DFT results

PBEsol run on Cs₂H₆IrRb in Fm3̄m finished: E_form = -0.39 eV/atom